A (110) film of HfZrCSi (about 12 Å thick (on the ordered crystal's own axes), with Ge for the outermost Si) was studied in MS-B86bl, where its density of states within about 0.2 eV of the Fermi level equals 0.214 states/eV per atom.
Within HISS, the (11-20) surface of In3GaTe4 (R-3m) (8.6 Å film) is found to have a density of states within about 0.2 eV of the Fermi level of 0.254 states/eV per atom.
Within r2SCAN+D3(BJ)-ATM, Hf4C2SbAs (P-6m2) is found to have a density of states within about 0.2 eV of the Fermi level of 0.481 states/eV per atom.
A (010) film of Ni5Si (about 11 Å thick, with Pt for the outermost Ni) was studied in hybrid DFT (HSE06), where its density of states within about 0.2 eV of the Fermi level equals 0.236 states/eV per atom, its spin polarisation near the Fermi level equals 3.95 % and its largest spin moment on one atom equals 0.899 μB.
Within rMS-RPBEl, the (100) facet of tetragonal Ga2SbS4 (I4/m) (3.6 Å film) is found to have a density of states within about 0.2 eV of the Fermi level of 0.733 states/eV per atom.
monoclinic HfTiVSe6 (hafnium titanium vanadium selenide) (Cm) was studied in r2SCAN+D3(BJ), where its density of states within about 0.2 eV of the Fermi level equals 0.390 states/eV per atom, its spin polarisation near the Fermi level equals 61.35 % and its largest spin moment on one atom equals 1.464 μB.
Within DFT (LDA), rhombohedral intermetallic SrPdNiZn (R3m) is found to have a density of states within about 0.2 eV of the Fermi level of 0.446 states/eV per atom and a mean Fermi velocity of 5.683 10⁵ m/s.
Within DFT (LDA), monoclinic Mo2VSe6 (molybdenum vanadium selenide) (Cm) is found to have a density of states within about 0.2 eV of the Fermi level of 0.435 states/eV per atom, a spin polarisation near the Fermi level of -7.26 % and a largest spin moment on one atom of 0.492 μB.
The (010) facet of orthorhombic TiWB2 (titanium tungsten boride) (Pmc21) (9.0 Å film) was studied in rev-vdW-DF2, where its density of states within about 0.2 eV of the Fermi level equals 0.515 states/eV per atom.
CrRh2 (P63/mmc) was studied in hybrid DFT (HSE06), where its density of states within about 0.2 eV of the Fermi level equals 0.572 states/eV per atom.
Within DFT (PBEsol), the (001) surface of FeCo5Ga6 (Immm) (18.1 Å film) is found to have a density of states within about 0.2 eV of the Fermi level of 0.638 states/eV per atom.
The (001) surface of TaW2 (C2/m) (18.2 Å film) was studied in vdW-DF-cx, where its density of states within about 0.2 eV of the Fermi level equals 0.598 states/eV per atom.
A (100) film of IrNi4 (about 8 Å thick ({310} on the underlying cubic axes)) was studied in vdW-DF-cx, where its density of states within about 0.2 eV of the Fermi level equals 1.721 states/eV per atom, its spin polarisation near the Fermi level equals -22.79 % and its largest spin moment on one atom equals 0.700 μB.
The (101) facet of tetragonal Sc2Sb (scandium antimonide) (P4/nmm) (3.7 Å film) was studied in SOGGA, where its density of states within about 0.2 eV of the Fermi level equals 2.142 states/eV per atom.
The (110) facet of tetragonal intermetallic Co3Ga2 (P4/mmm) (5.9 Å film) was studied in HSE03 (remark: doubtful: the cells may be in different spin or electronic states, so their differences needn't come from the stated change), where its density of states within about 0.2 eV of the Fermi level equals 0.240 states/eV per atom, its spin polarisation near the Fermi level equals 7.89 % and its largest spin moment on one atom equals 2.111 μB.
Within DFT (PBEsol), the (11-20) facet of hexagonal YPd2Si (yttrium palladium silicide) (P63/mmc) (10.6 Å film) is found to have a density of states within about 0.2 eV of the Fermi level of 0.577 states/eV per atom.
monoclinic FeCr2S4 (iron chromium sulfide) (C2/m) was studied in DFT (PBEsol), where its density of states within about 0.2 eV of the Fermi level equals 0.656 states/eV per atom.
hexagonal intermetallic Co3NiCu2 (P-6m2) was studied in DFT (PBEsol), where its density of states within about 0.2 eV of the Fermi level equals 0.938 states/eV per atom, its spin polarisation near the Fermi level equals -54.79 %, its shear modulus (Hill average) equals 79.47 GPa, its Young's modulus (Hill average) equals 211.9 GPa, its elastic constant C11 equals 338.4 GPa and its elastic constant C12 equals 194.6 GPa.
A (10-10) film of ScZr2N3 (about 11 Å thick ({211} on the underlying cubic axes), with O for the outermost N) was studied in DFT (PBEsol), where its density of states within about 0.2 eV of the Fermi level equals 0.365 states/eV per atom.
Within rev-vdW-DF2, the (11-20) surface of Hf4C2AsSe (P-6m2) (6.8 Å film) is found to have a density of states within about 0.2 eV of the Fermi level of 0.457 states/eV per atom.
A (101) film of BaSr2In3 (about 8 Å thick ({310} on the underlying cubic axes), with Tl for the outermost In) was studied in DFT (r2SCAN), where its density of states within about 0.2 eV of the Fermi level equals 0.637 states/eV per atom.
trigonal ordered Hf0.5Zr0.5As0.5P0.5 (P-3m1) was studied in vdW-DF3-opt2, where its density of states within about 0.2 eV of the Fermi level equals 0.262 states/eV per atom.
Within DFT (r2SCAN), the (100) surface of LaPt2Ge (Pnma) (11.4 Å film) is found to have a density of states within about 0.2 eV of the Fermi level of 0.541 states/eV per atom.
Within HSE03, rhombohedral intermetallic Sr2LaRh (R3m) is found to have a density of states within about 0.2 eV of the Fermi level of 0.653 states/eV per atom and a mean Fermi velocity of 2.862 10⁵ m/s.
The (11-20) facet of hexagonal ordered Hf0.5Zr0.5B2 (P6/mmm) (9.4 Å film) was studied in HISS+SOC, where its density of states within about 0.2 eV of the Fermi level equals 0.319 states/eV per atom.
The (110) facet of tetragonal intermetallic Au4Ag4Sn (I4/mmm) (18.9 Å film) was studied in OFR2 (remark: doubtful), where its density of states within about 0.2 eV of the Fermi level equals 0.302 states/eV per atom.
Within DFT (LDA), a sheet of NbCo2Te3 (P21/m) (2 layers) is found to have a density of states within about 0.2 eV of the Fermi level of 0.869 states/eV per atom and a largest spin moment on one atom of 1.226 μB.
The (100) facet of monoclinic intermetallic Au6Ag2In (C2/m) (8.7 Å film) was studied in HISS, where its density of states within about 0.2 eV of the Fermi level equals 0.236 states/eV per atom.
Within DFT (r2SCAN), the (110) surface of Mg4Pd5Au (P4/mmm) (4.5 Å film) (remark: doubtful) is found to have a density of states within about 0.2 eV of the Fermi level of 0.285 states/eV per atom.
Within mBEEF, a sheet of monoclinic TaSnS4 (tantalum tin sulfide) (C2/m) (3 layers) is found to have a density of states within about 0.2 eV of the Fermi level of 0.402 states/eV per atom.
Within DFT (PBEsol), the (110) facet of cubic intermetallic TiAuZn2 (F-43m) (4.4 Å film) is found to have a density of states within about 0.2 eV of the Fermi level of 0.933 states/eV per atom.
The (101) facet of tetragonal intermetallic Ti3MoCo2 (P4/mmm) (5.7 Å film) was studied in DFT (r2SCAN), where its density of states within about 0.2 eV of the Fermi level equals 1.083 states/eV per atom.